DFT (PBEsol) predicts that the (010) surface of CaAl2O4 (P21/m) (3.8 Å film) has an electron affinity of 1.68 eV. r2SCAN meta-GGA predicts that TaVO4(001) (P21/c) (film thickness 7.5 Å) has an electron affinity of 4.43 eV. HSE06 hybrid DFT predicts that HgCu2SiS4(100) (I-42m) (film thickness 5.4 Å) has an electron affinity of 4.62 eV. DFT (PBEsol) predicts that the (010) surface of In3PSb2 (Cm) (20.1 Å film) has an electron affinity of 4.25 eV. r2SCAN meta-GGA predicts that the (10-10) surface of MnSe (P63mc) (3.6 Å film) (remark: not the ground state) has an electron affinity of 3.50 eV. DFT (PBEsol) predicts that SnCa3Se4(110) (P4/mmm) (film thickness 8.8 Å) has an electron affinity of 3.13 eV. r2SCAN meta-GGA predicts that BiScS2(010) (C2/c) (film thickness 7.3 Å) has an electron affinity of 3.98 eV. r2SCAN meta-GGA gives a film with its surfaces parallel to the (001) planes of GeTe2 (ca. 12 Å thick, outermost tellurium exchanged for sulfur) an electron affinity of 4.72 eV. r2SCAN meta-GGA gives MnNaRb2H6(11-20) (P-3m1) (film thickness 5.9 Å) an electron affinity of 1.15 eV. r²SCAN+D3(BJ)-ATM gives the (101) surface of BaSr2Sc2O6 (I4/mmm) (12.0 Å film) an electron affinity of 1.62 eV. r2SCAN meta-GGA predicts that PbNiTh(110) (F-43m) (film thickness 13.9 Å) has an electron affinity of 3.41 eV. r²SCAN+D3(BJ) gives a nanosheet of TeSe2 (C2/m) (3 monolayers) an electron affinity of 4.10 eV. HSE03 gives PtCs2F6(11-20) (P-3m1) (film thickness 12.4 Å) an electron affinity of 3.17 eV. r2SCAN meta-GGA gives the (11-20) surface of GaBP2 (P3m1) (3.5 Å film) an electron affinity of 4.07 eV. HISS gives the (010) surface of AgOF (C2/m) (4.8 Å film) (remark: doubtful: the cells may be in different spin or electronic states, so their differences needn't come from the stated change) an electron affinity of 5.86 eV. DFT (PBEsol) gives GaInTe3(001) (P21/c) (film thickness 11.0 Å) an electron affinity of 4.30 eV.